First-principles data

ruthenium metal (P6₃/mmc, no. 194), B-O interstitial pair, 96-site supercell, B–O distance 2.44 Å, 2 shared host neighbors, B coordinated by 6 Ru and O by 4 Ru by PBEsol on rescaled r2SCAN geometries (remark: not checked against measurements; may not be converged with the cell's size) => binding energy E_b (positive values indicate an attractive interaction) -0.231 eV
nickel monosilicide (Pnma, no. 62), aluminum–nitrogen pair, where aluminum replaces silicon and nitrogen is displaced from the center of a vacant nickel site,, MnP-type, supercell with 96 lattice sites by PBEsol on rescaled r2SCAN geometries (remark: not checked against measurements; may include binding to the vacancy beside N; the interaction reaches far, so further shells and periodic images may matter) => maximum binding energy among the configurations examined (attraction positive) 0.375 eV
one chlorine atom on suspended monolayer 1H-WS₂ with a single top-side sulfur vacancy by r2SCAN+rVV10 (remark: barely checked against measurements) => binding energy E_b at the lowest-energy site (with respect to the isolated atom, positive for binding) 2.87 eV, deepest-site energy referenced to half the gas-phase Cl₂ energy, negative if favorable -1.58 eV, change in adsorption energy from the pristine sheet to the deepest site, negative if more strongly bound -2.08 eV
metallic rhodium (Fm-3m, no. 225), C-O interstitial pair, 108-site supercell, C–O distance 2.24 Å, 3 shared host neighbors, C coordinated by 6 Rh and O by 4 Rh by r2SCAN meta-GGA (remark: not checked against measurements; may not be converged with the cell's size) => binding energy E_b (positive values indicate an attractive interaction) -1.415 eV
ruthenium monoaluminide (Pm-3m, no. 221), C-H interstitial pair, CsCl structure type, 108-site supercell model, r = 2.37 Å, 2 common host neighbors, C next to 2 Al and 4 Ru, H next to 2 Ru and 2 Al by PBEsol on rescaled r2SCAN geometries (remark: not checked against measurements) => binding energy E_b (positive values indicate an attractive interaction) -0.028 eV
single Y atom on freestanding pristine monolayer MoTe₂ in the 1H phase by HSE06+rVV10 on r2SCAN+rVV10 geometries (remark: the same calculation in r2SCAN+rVV10 missed its lab check; at its deepest site the atom has taken the place of one Mo, which it pushed off) => E_b at the lowest-energy site, relative to the free atom (positive = bound) 3.94 eV
molybdenum (Im-3m, no. 229), C-O interstitial pair, 108-site supercell, pair separation 3.81 Å, 1 common host neighbor, C coordinated by 6 Mo and O by 4 Mo by r2SCAN meta-GGA (remark: not checked against measurements; the interaction reaches far, so further shells and periodic images may matter) => binding energy E_b (positive values indicate an attractive interaction) 0.318 eV
one Zr atom on suspended single-layer 1T-ZrS₂ with a closest-spaced pair of V_S, one per face by r2SCAN+rVV10 (remark: this method missed its lab check; the empty opening is metastable) => E_b at the lowest-energy site, relative to the free atom (positive = bound) 6.15 eV, E_TS (through-sheet penetration, free atom = 0) -3.81 eV, relative energy of the deepest site (zero: Zr atom in its bulk) -0.19 eV, transition-state energy for passing through the sheet, relative to bulk Zr 2.15 eV, lowest-energy-site energy with respect to an adatom on the pristine monolayer -0.75 eV, transition-state energy of through-layer migration, adatom on the pristine layer as reference 1.59 eV
Cu (Fm-3m), V-N pair (V on Cu's site and interstitial N), 108-site supercell, 3.04 Å apart, sharing 3 host neighbours, N beside 6 Cu by r2SCAN meta-GGA (remark: not checked against measurements; may not be converged with the k-mesh) => binding energy E_b (positive values indicate an attractive interaction) -0.027 eV
isolated Sc atom on defective free-standing ML 1T-PtS₂ (one V_S, upper S sublayer) by RPBE on r2SCAN+rVV10 geometries (remark: the same calculation in r2SCAN+rVV10 missed its lab check; at its deepest site the atom has taken the place of one Pt, which it pushed off; a lower state that displaces an atom of the sheet isn't counted) => E_b at the lowest-energy site, relative to the free atom (positive = bound) 5.41 eV, lowest-energy-site energy with respect to an adatom on the pristine monolayer -1.77 eV
one Nb atom on free-standing monolayer 1H-WS2 with O in place of one S of the upper face by rev-vdW-DF2 on r2SCAN+rVV10 geometries (remark: the same calculation in r2SCAN+rVV10 missed its lab check; a lower state that displaces an atom of the sheet isn't counted) => E_b at the lowest-energy site, relative to the free atom (positive = bound) 2.91 eV, lowest-energy-site energy with respect to an adatom on the pristine monolayer -0.50 eV
one Ca atom on free-standing monolayer 1H-MoSe2 with one Mo vacancy by r2SCAN+rVV10 (remark: this method missed its lab check) => E_b at the lowest-energy site, relative to the free atom (positive = bound) 6.36 eV, E_TS (through-sheet penetration, free atom = 0) -4.14 eV, relative energy of the deepest site (zero: Ca atom in its bulk) -4.12 eV, transition-state energy for passing through the sheet, relative to bulk Ca -1.91 eV, lowest-energy-site energy with respect to an adatom on the pristine monolayer -4.93 eV, transition-state energy of through-layer migration, adatom on the pristine layer as reference -2.72 eV
one Hf atom on free-standing monolayer 1H-NbS2 with two S vacancies, one in each face and as close as they can be by rev-vdW-DF2 (remark: the same calculation in r2SCAN+rVV10 missed its lab check; a lower state that displaces an atom of the sheet isn't counted) => E_b at the lowest-energy site, relative to the free atom (positive = bound) 7.27 eV, relative energy of the deepest site (zero: Hf atom in its bulk) -0.79 eV, lowest-energy-site energy with respect to an adatom on the pristine monolayer 0.45 eV
iridium (Fm-3m, no. 225), complex of two manganese atoms replacing two iridium atoms, periodic simulation cell of 108 sites by r2SCAN meta-GGA (remark: this method missed its lab check on indium's pairs in Cu and Ag) => maximum binding energy among the configurations examined (attraction positive) -0.017 eV
single C atom on suspended graphene containing a Stone–Wales defect by HSE06-D3(BJ) on r2SCAN+rVV10 geometries (remark: barely checked against measurements) => binding energy E_b at the lowest-energy site (with respect to the isolated atom, positive for binding) 6.45 eV
one Mn atom on free-standing pristine monolayer 1H-WSe2, at 6% biaxial tension by r2SCAN+rVV10 (remark: this method missed its lab check) => E_b at the lowest-energy site, relative to the free atom (positive = bound) 2.04 eV, E_TS (through-sheet penetration, free atom = 0) -0.76 eV, relative energy of the deepest site (zero: Mn atom in its bulk) 1.42 eV, transition-state energy for passing through the sheet, relative to bulk Mn 2.69 eV